1. monoclinic P21/c HfO$_{2}$ co-doped with Si (3.12%) and Ti (3.12%) on the cation sublattice, σ = 0, single SQS configuration, Hf$_{30}$SiTiO$_{64}$: LDA (remark: not checked against measurements) shortest lattice parameter of the pseudocubic cell 5.028 Å, intermediate pseudocubic lattice parameter 5.102 Å, pseudocubic long-axis length 5.220 Å
2. amorphous Al3O3N, one He atom, at one cell's lowest site, centred 2.26 Å from the nearest atom of the undisturbed glass, closest contact He to O 2.35 Å, at rest: r²SCAN+rVV10 (remark: a learned potential made the glass) Bader atomic charge Q(He) -0.04 e, maximum displacement d$_{max}$ of any glass atom 0.10 Å, strain energy E$_{strain}$ of the host glass 0.03 eV
3. bare Mo(110), reaction Mo(NMe2)4 → Mo(NMe2)3* + NMe2* (Mo(NMe2)4 = tetrakis(dimethylamido)molybdenum) at a full inhibitor layer of butanethiol (bound by BuSH → C4H9S* + ½ H2; 5.9 per nm²), less one molecule per cell,, 1.54 nm² cell, gas at 10 Pa: transition-state theory on optB88-vdW//r²SCAN+rVV10 (remark: not checked against measurements; from a constrained structure, not a true saddle; its electronic state is in doubt; the final products' energy is unknown; with estimated vibrations) log10(net TOF / s⁻¹) at 150 °C, without competing reactions -68.6, log10(net TOF / s⁻¹) at 250 °C, without competing reactions -56.5, log10(net TOF / s⁻¹) at 350 °C, without competing reactions -48.3
4. amorphous In-Ga oxide (In:Ga = 1:1), O atom (bonded to 2 In and 1 Ga; 3.20 Å from the defect) (the lower in shift of 2 such) at an O vacancy (charge 0; the missing O was bonded to 2 In and 1 Ga; nearest metals In at 1.6 Å, In at 1.8 Å, Ga at 2.2 Å, Ga at 3.6 Å and Ga at 3.7 Å): r²SCAN (remark: not checked against measurements; a learned potential made the glass; with the core hole its sign may differ) O 1s binding energy shift in the initial-state approximation, relative to the O mean in the pristine film -0.38 eV, initial-state chemical shift of the O 1s XPS binding energy from the same atom's defect-free value -0.37 eV
5. reaction Ru(EtCp)2(g) + 1/3 CH3CH(CH3)OH(g) → Ru(s) + 1/3 CH3C(CH3)O(g) + 14/3 CH3CCH(g): optB88-vdW//rev-vdW-DF2 (remark: this method missed its lab check, putting depositions too far uphill) electronic energy change of the reaction, ΔE 8.37 eV, Gibbs free energy change at 200 °C for gaseous reactants and products each at 1 bar 4.49 eV, Gibbs free energy change at 300 °C for gaseous reactants and products each at 1 bar 3.77 eV, Gibbs free energy change at 400 °C for gaseous reactants and products each at 1 bar 3.05 eV
6. H$_{2}$S on GaN(0001) with the top Ga atoms 75% OH- and 25% H$_{2}$O-covered, molecular adsorbate, areal density 0.95 nm⁻²: RPBE-D3//r²SCAN+rVV10 (remark: not checked against measurements; the slab has an unscreened polarization field; the surface is metastable, as it has a lower form) E$_{ads}$ (negative for stable adsorption) -0.36 eV
7. monolayer of MoS2, one impact of a neutral 25 eV Ar atom, incident along the normal, on a line that passes 1.44 Å from S at the top and 1.89 Å from S at the top, slab at 0 K: r²SCAN molecular dynamics (remark: one trajectory, not a mean) maximum penetration depth of Ar below the topmost surface atom (negative if above it) 0.40 Å, minimum projectile–Mo distance along the trajectory 2.24 Å, minimum projectile–S distance along the trajectory 1.88 Å, highest recoil energy among the slab's sulfur atoms 3.29 eV, highest recoil energy among the slab's molybdenum atoms 2.90 eV
8. lutetium-doped GaN, rocksalt phase, doping level 16.7% of cation sites, σ = 0, single SQS configuration, Ga$_{40}$Lu$_{8}$N$_{48}$: r²SCAN+rVV10 crystal volume per cation-sublattice site 20.14 Å3
9. 4H-silicon carbide [No. 186], complex formed by arsenic incorporated on the silicon sublattice and a carbon vacancy defect (As$_{Si}$–Vac$_{C}$), 4H polytype, charge 0, spin 1/2, on the hexagonal site of Si and the quasi-cubic site of C, about Cs symmetry, nucleus: Si with 4 C at 1.88 to 1.90 Å, 3.06 Å from the atom with the most spin, mean of 2 alike: HSE06 net unpaired spin inside the atomic Voronoi polyhedron 0.018 electrons, l = 0 projected spin population in the atom's PAW sphere 0.003 electrons, p-projected spin magnetization within the atom's PAW sphere 0.007 electrons, N$_{d}$↑ − N$_{d}$↓ in the atom's PAW sphere 0.002 electrons
10. fluorinated anatase TiO2(001), with 4.7 terminal F per nm², etch step HF(g) → F (on 1 Ti) + H (on 1 O) (HF splitting its H-F bond, starting over Ti and O), 1.28 nm² cell: RPBE//r²SCAN+rVV10 (remark: not checked against measurements; other bonds change too) energy of the lowest-lying product found for the same dissociation relative to the separated reactants (connectivity may differ from that written) -0.31 eV
11. initially clean AlN(10$\bar{1}$0) with 1.1 adsorbed HCl molecules per nm², reaction HCl(g) → HCl(surface, split or whole), surface unit cell of 0.93 nm²: rev-vdW-DF2//r²SCAN+rVV10 (remark: not checked against measurements) mean energy of reaction for building up this coverage from zero -3.23 eV
12. amorphous In-Ga-Zn oxide (In:Ga:Zn = 5:1:3), O atom (bonded to 3 In and 1 Zn; 3.20 Å from the defect) at an O vacancy (charge +2; the missing O was bonded to 2 In and 1 Zn; nearest metals Zn at 2.2 Å, In at 2.3 Å, In at 2.7 Å, Zn at 3.2 Å and In at 3.3 Å): HSE06 on r²SCAN geometries (remark: such values missed their lab check; a learned potential made the glass) ¹⁷O quadrupolar coupling constant C_Q 2.47 MHz